First-principles data

HgPtS₂ in I4₁/a was studied in r2SCAN+rVV10, where its density ρ equals 9.48 g/cm3 and its E_coh per atom equals 3.59 eV per atom.
Within r2SCAN, Li₃Au₃GeBi₂ in Imm2 is found to have a density ρ of 9.58 g/cm3, an energy above the lowest-energy combination of other phases of 37 meV per atom, an E_coh per atom of 2.96 eV per atom and a D(EF) of 0.34 per eV per atom.
Within r2SCAN, ordered Sr₀.₅Ca₀.₅S in R3̄m is found to have a density ρ of 3.15 g/cm3 and an energy above the lowest-energy combination of other phases of 13 meV per atom.
Within PBEsol, Li₂ScCu₂As₂ in R3̄m is found to have a density ρ of 5.55 g/cm3 and a D(EF) of 0.20 per eV per atom.
La₆MgSn in Fm3̄m was studied in r2SCAN, where its density ρ equals 6.14 g/cm3, its energy above the lowest-energy combination of other phases equals 10 meV per atom, its E_coh per atom equals 3.87 eV per atom and its D(EF) equals 1.13 per eV per atom.
CaTl3F in P4/nmm was studied in r2SCAN+rVV10, where its density ρ equals 9.27 g/cm3, its energy above the lowest-energy combination of other phases equals 55 meV per atom, its E_coh per atom equals 3.38 eV per atom and its D(EF) equals 0.37 per eV per atom.
In experiments on Na3AlF6 (cryolite, monoclinic, P21/c), the density is 2.9 g/cm³. Within r2SCAN+rVV10, Na3AlF6 in R-3 is found to have a density ρ of 2.84 g/cm3, an energy above the lowest-energy combination of other phases of 12 meV per atom and an E_coh per atom of 4.67 eV per atom.
Ra3Mg2Hg in P4/mmm was studied in PBEsol, where its density ρ equals 6.33 g/cm3 and its D(EF) equals 0.65 per eV per atom.
Within r2SCAN, HgZnF3 in P-31m is found to have a density ρ of 5.88 g/cm3, an energy above the lowest-energy combination of other phases of 43 meV per atom and an E_coh per atom of 2.97 eV per atom.
Within r2SCAN+rVV10, RbGeICl₂ in Cm is found to have a density ρ of 3.41 g/cm3, an energy above the lowest-energy combination of other phases of 37 meV per atom and an E_coh per atom of 3.10 eV per atom.
Experimentally, Li2CN2 (I4/mmm) has a density of 1.51 g/cm³ (tetragonal). Li2CN2 in I4/mmm was studied in r2SCAN, where its density ρ equals 1.54 g/cm3, its energy above the lowest-energy combination of other phases equals -366 meV per atom and its E_coh per atom equals 4.83 eV per atom.
Within r2SCAN, V2B2C in R-3m is found to have a density ρ of 5.41 g/cm3, an energy above the lowest-energy combination of other phases of 99 meV per atom, an E_coh per atom of 6.50 eV per atom and a D(EF) of 0.48 per eV per atom.
Li₂CoAlO₄ in R3̄m was studied in r2SCAN+U, where its density ρ equals 4.26 g/cm3 and its energy above the lowest-energy combination of other phases equals 4 meV per atom.
K₂PtH₂ in Fdd2 was studied in r2SCAN, where its density ρ equals 3.85 g/cm3 and its E_coh per atom equals 2.77 eV per atom.
Within r2SCAN+D4, LiAl(CN2)2 in I-42d is found to have a density ρ of 1.91 g/cm3 and an energy above the lowest-energy combination of other phases of 54 meV per atom.
LiAuS₂ in C2/m was studied in r2SCAN, where its density ρ equals 5.74 g/cm3, its energy above the lowest-energy combination of other phases equals 24 meV per atom and its E_coh per atom equals 3.33 eV per atom.